Simulation summary

compound  symmetry  method  D(E<sub>F</sub>) [per eV per atom]
Mn-Fe compound MnFe<sub>7</sub>  Im-3m  r²SCAN  0.59
ScMn2Si2  Pbcm  r²SCAN  0.48
Gd<sub>3</sub>PuB<sub>24</sub> (gadolinium plutonium boride)  P4/mmm  r²SCAN  0.17
Sc5Co4Al  P4/mmm  r²SCAN  0.43
Ca-Ag-Al compound CaAg<sub>4</sub>Al  Cmmm  r²SCAN  0.42
Ni5Pd2Pt2  C2/m  r²SCAN  1.09
Ba-La-Mg compound BaLa<sub>4</sub>Mg<sub>5</sub>  P4/mmm  r²SCAN  0.93
Zr6Ru7Ga16  Fm-3m  r²SCAN  0.42
Pr<sub>4</sub>Y<sub>11</sub>S<sub>22</sub> (praseodymium yttrium sulfide)  C2/m  r²SCAN  0.069
Ba<sub>2</sub>GaGe (barium gallium germanide)  P2<sub>1</sub>/m  r²SCAN  0.081
Th-Au compound Th<sub>2</sub>Au  I4/mcm  r²SCAN  1.14
In<sub>3</sub>AlTe<sub>4</sub> (indium aluminum telluride)  Pmn2<sub>1</sub>  r2SCAN+rVV10  0.25
Sr-Mg-Cu-Ga compound SrMgCu<sub>2</sub>Ga<sub>2</sub>  P-3m1  r²SCAN  0.34
In4Ga  P4/nbm  r²SCAN  0.49
Ni-Zn compound Ni<sub>3</sub>Zn  C2/m  r²SCAN  0.89
Sr-In-Sn compound Sr<sub>3</sub>In<sub>9</sub>Sn<sub>2</sub>  Immm  r²SCAN  0.39
Ag-Au-Ga compound Ag<sub>5</sub>Au<sub>4</sub>Ga  P-1  r²SCAN  0.26
KCa(CO<sub>3</sub>)<sub>2</sub>  C2/c  r²SCAN  0.34
Cr<sub>4</sub>GeAsN<sub>2</sub>  P-6m2  r²SCAN  0.15
Li6Au5Zn  C2/m  r²SCAN  0.24
Hf-Zr compound HfZr<sub>5</sub>  P6/mmm  r²SCAN  0.76
Cs<sub>3</sub>Y<sub>2</sub>PaS<sub>6</sub> (cesium yttrium protactinium sulfide)  C2/m  r2SCAN+rVV10  0.45
La-Y-Ag-Ga compound LaYAgGa  F-43m  r²SCAN  0.64
K<sub>3</sub>Sr(BO<sub>3</sub>)<sub>2</sub>  P-3m1  r²SCAN  0.41